| crystal | system | method | remark | onset of the O K-edge absorption (where the cross-section reaches 0.25 Mb) [eV] | centroid of the O K-edge absorption (over 528 to 548 eV) [eV] | peak energy of the O K-edge absorption (the only peak) [eV] |
|---|---|---|---|---|---|---|
| low-density non-crystalline InGaZnO4 (mass density 5.53 g/cm³) | mean spectrum of 32 random O atoms, defect-free, 1 eV broadening, energy scale calibrated to ZnO's measured peak | r2SCAN with half a core hole | such values missed their lab check; a learned potential made the glass | 531.83 | 538.81 | 536.6 |